Calculated properties

crystal  symmetry  case  theory  remark  result
TiN  No. 225  under a constant hydrostatic pressure of 8 GPa, in tension along [111], other stresses relaxed, stress and strain counted from the hydrostatic state  r²SCAN  past the first instability in r2SCAN  H(ε = 35%) − H(ε = 0) in tension 1285.7 meV per atom; H(ε = 37.5%) − H(ε = 0) in tension 1441.5 meV per atom; H(ε = 40%) − H(ε = 0) in tension 1600.1 meV per atom; H(ε = 42.5%) − H(ε = 0) in tension 1759.9 meV per atom; H(ε = 45%) − H(ε = 0) in tension 1918.8 meV per atom; H(ε = 47.5%) − H(ε = 0) in tension 2073.2 meV per atom
Ta  No. 229  under a constant hydrostatic pressure of 4 GPa, in tension along [111], other stresses relaxed, stress and strain counted from the hydrostatic state  r²SCAN  the structure may change to another form before the highest stress  H(ε = 9.4%) − H(ε = 0) in tension 83.2 meV per atom; H(ε = 10%) − H(ε = 0) in tension 91.4 meV per atom; H(ε = 12.5%) − H(ε = 0) in tension 126.7 meV per atom; H(ε = 15%) − H(ε = 0) in tension 168.2 meV per atom; H(ε = 17.5%) − H(ε = 0) in tension 216.5 meV per atom; H(ε = 20%) − H(ε = 0) in tension 270.8 meV per atom
GaAs  No. 216  under a constant hydrostatic pressure of 8 GPa, in shear on (111) along [11-2], other stresses relaxed, stress and strain counted from the hydrostatic state  r²SCAN  -  enthalpy per atom relative to the unsheared state at a shear strain of 21% 88.0 meV per atom; enthalpy per atom relative to the unsheared state at a shear strain of 24.5% 113.2 meV per atom; enthalpy per atom relative to the unsheared state at a shear strain of 28% 138.9 meV per atom; enthalpy per atom relative to the unsheared state at a shear strain of 31.5% 164.7 meV per atom; enthalpy per atom relative to the unsheared state at a shear strain of 35% 189.9 meV per atom
NiAl  Pm-3m  under a constant hydrostatic pressure of 8 GPa, in tension along [100], other stresses relaxed, stress and strain counted from the hydrostatic state  r²SCAN  -  H(ε = 1%) − H(ε = 0) in tension 0.5 meV per atom; H(ε = 2.5%) − H(ε = 0) in tension 2.7 meV per atom; H(ε = 5%) − H(ε = 0) in tension 9.5 meV per atom; H(ε = 7.5%) − H(ε = 0) in tension 19.3 meV per atom; H(ε = 10%) − H(ε = 0) in tension 31.6 meV per atom; H(ε = 12.5%) − H(ε = 0) in tension 45.3 meV per atom
Rh  Fm-3m  under a constant hydrostatic tension of 2 GPa, in tension along [111], other stresses relaxed, stress and strain counted from the hydrostatic state  r²SCAN  run without spin, though a magnetic state lies lower at the highest stress; past the first instability in r2SCAN  H(ε = 25%) − H(ε = 0) in tension 601.0 meV per atom
Cu  No. 225  under a constant hydrostatic pressure of 8 GPa, in tension along [100], other stresses relaxed, stress and strain counted from the hydrostatic state  r²SCAN  past the first instability in r2SCAN  H(ε = 40%) − H(ε = 0) in tension 546.6 meV per atom; H(ε = 42.5%) − H(ε = 0) in tension 599.2 meV per atom; H(ε = 45%) − H(ε = 0) in tension 651.4 meV per atom; H(ε = 47.5%) − H(ε = 0) in tension 702.7 meV per atom